| Formula | Symmetry | System | Method | Remark | Defect formation energy [eV] | experimental value |
|---|---|---|---|---|---|---|
| GaAlN2 | P3m1 | neutral Al-on-Ga antisite (site 2 of 2), 32-atom cell, from the pure elements | PET-OMat-S+D3(BJ) (machine-learned potential) | - | -1.89 | - |
| hcp Al | P6₃/mmc | neutral vacancy (V_Al), 48-atom cell, chemical potentials of the pure elements | PBE | doubtful: it includes the strain energy of another functional's geometry | 0.50 | Al (fcc, Fm-3m): vacancy formation energy = 0.66 eV (monovacancy, quenching) |
| PaIr₃ | P4/mmm | neutral antisite iridium on the protactinium sublattice (Ir_Pa), 32-atom supercell at +2.4% equibiaxial strain parallel to (001), Ir-rich growth conditions | r2SCAN | doubtful: it includes the strain energy of another functional's geometry | 2.54 | - |
| La2CrAlO6 | R-3 | neutral La-on-Al antisite, 40-atom cell, from the pure elements | WC | doubtful: it includes the strain energy of another functional's geometry | 3.67 | - |
| Si₂CGe | Pmc2₁ | neutral antisite germanium on the silicon sublattice (Ge_Si) (site 1 of 2), 32-atom cell, chemical potentials of the pure elements | PBE+D3(BJ) | doubtful: it includes the strain energy of another functional's geometry | 0.60 | - |
| ordered CdS₀.₅Se₀.₅ | Pm | neutral sulfur vacancy (V_S) (site 4 of 4), 32-atom cell, chemical potentials of the pure elements | PBE | - | 2.54 | - |
| ordered Ga₀.₁₂₅Al₀.₈₇₅N | Cm | neutral nitrogen vacancy (V_N) (site 2 of 8), 32-atom cell, chemical potentials of the pure elements | MACE-MPA-0 (machine-learned potential) | - | 3.97 | - |
| SnSi₄C₃Ge₂ | Cm | neutral silicon vacancy (V_Si) (site 2 of 4), 30-atom cell, chemical potentials of the pure elements | PBE | - | -0.38 | - |
| TaGe₂ | P3₂12 | neutral germanium vacancy (V_Ge), supercell of 27 atoms, under tantalum-rich conditions | PET-MAD-S 1.6 (machine-learned potential) | - | 0.55 | - |
| ZrN | I4/mmm | neutral native nitrogen interstitial (Nᵢ), 32-atom supercell at -0.75% equibiaxial strain parallel to (001), Zr-rich growth conditions | LDA | doubtful: it includes the strain energy of another functional's geometry | 6.54 | - |
| FeCo₂Ni | P3m1 | neutral nickel vacancy (V_Ni), 36-atom cell, chemical potentials of the pure elements | PET-OMat-S (machine-learned potential) | - | 1.79 | - |
| GaB₃P₄ | P4̄3m | neutral gallium vacancy (V_Ga), 32-atom cell, chemical potentials of the pure elements | r2SCAN | doubtful: it includes the strain energy of another functional's geometry | 3.00 | - |
| ordered InSe₀.₅S₀.₅ | R3m | neutral native indium interstitial (Inᵢ), 28-atom cell, chemical potentials of the pure elements | LDA | doubtful: it includes the strain energy of another functional's geometry | 1.21 | - |
| HfNb₂VC₄ | R3m | neutral vanadium vacancy (Vac_V), 32-atom cell, chemical potentials of the pure elements | PBE | - | 5.43 | - |
| ordered MgS₀.₅Te₀.₅ | P3m1 | neutral magnesium vacancy (V_Mg) (next to 1 S and 3 Te), 36-atom cell, chemical potentials of the pure elements | MACE-MPA-0 (machine-learned potential) | - | 2.93 | - |
| La₃AgSiS₇ | P6₃ | neutral interstitial argon (Arᵢ), 24-atom cell, chemical potentials of the pure elements | PBEsol | - | 2.96 | - |
| LaYTa₂O₈ | C2 | neutral tantalum vacancy (V_Ta) (site 1 of 2), 24-atom cell, chemical potentials of the pure elements | AM05 | doubtful: it includes the strain energy of another functional's geometry | 17.19 | - |
| In₇Bi | P6̄m2 | neutral indium vacancy (V_In) (site 2 of 3), supercell of 24 atoms, under indium-rich conditions | PET-OMAD-S (machine-learned potential) | - | 0.35 | - |
| Pt3TeSSe4 | Cm | neutral Te-on-Pt antisite (next to 2 S and 4 Se), 27-atom cell, from the pure elements | r2SCAN | doubtful: it includes the strain energy of another functional's geometry | 2.02 | - |
| Co | Fm3̄m | neutral interstitial hydrogen (Hᵢ), 27-atom cell, chemical potentials of the pure elements | LAK | doubtful: it includes the strain energy of another functional's geometry | 0.71 | - |
| In₂GaAs₃ | P3m1 | neutral arsenic vacancy (V_As) (next to 3 Ga and 1 In), 24-atom cell, chemical potentials of the pure elements | PET-MAD-S 1.6+D3(BJ) (machine-learned potential) | - | 3.07 | - |
| CdO | Fm3̄m | neutral cadmium vacancy (V_Cd), supercell of 32 atoms, under cadmium-rich conditions | PBE | doubtful | 3.68 | - |
| TiCoSi | P31m | neutral interstitial oxygen (Oᵢ), 27-atom cell, chemical potentials of the pure elements | PBE | - | -0.19 | - |
| Cd₄Hg₂S₅Te | P1 | neutral native sulfur interstitial (Sᵢ), 24-atom cell, chemical potentials of the pure elements | TPSS | doubtful: it includes the strain energy of another functional's geometry | 1.12 | - |